Q: What does HSE06 on r²SCAN geometries give for a Zn atom (bonded to 3 O and 1 H; to 4 O without the defect; 1.79 Å from the defect) at interstitial H (charge -1; as H on metal; nearest metals Ga at 1.7 Å, Zn at 1.8 Å, Ga at 2.9 Å, Zn at 2.9 Å and Ga at 3.2 Å) in InGaZnO4 with an amorphous structure (remark: such values missed their lab check; a learned potential made the glass; usually not the lowest form at this charge)?
A: The C_Q (e²qQ/h) of ⁶⁷Zn is 24.6 MHz.